formula & symmetry & case & functional & remark & formation energy [eV/atom] \\
\hline
cubic intermetallic Be4IrAl & F-43m & - & r²SCAN & - & -0.6 \\
trigonal intermetallic Cu2Al3 & P-3m1 & - & r2SCAN+SOC & doubtful: it includes the strain energy of another functional's geometry & -0.2 \\
tetragonal ordered MnFe2Sn0.5Si0.5 & P4/nmm & (2,2) superlattice & GGA-PBEsol & - & -0.2 \\
rhombohedral Sc2SbS & R-3m & - & HSE & - & -1.5 \\
Mg2SnGeO6 & Amm2 & 2 + 2 superlattice & r²SCAN & - & -2.2 \\
monoclinic PdCuTe4 (palladium copper telluride) & P2/m & - & GGA-PBEsol & - & -0.2 \\
Ag2In2SeSTe2 & R3m & 2 + 2 superlattice & MS-PBEl & doubtful: it includes the strain energy of another functional's geometry & -0.2 \\
monoclinic NaLiTiCrSe4 & P2 & (2,2) superlattice & DFT-LDA & doubtful: it includes the strain energy of another functional's geometry & -0.9 \\
rhombohedral Y5B (yttrium boride) & R-3m & - & MACE-MPA-0 (machine-learned potential) & - & 0.0 \\
tetragonal intermetallic Mn2CoIrPt4 & P4/mmm & (1,1) superlattice & WC & doubtful: it includes the strain energy of another functional's geometry & -0.2 \\
monoclinic RbAlP (rubidium aluminum phosphide) & C2/m & - & GGA-PBEsol & - & -0.5 \\
CoCuAuNi2 & Pmn21 & 2 + 2 superlattice & MACE-MPA-0 (machine-learned potential) & - & 0.1 \\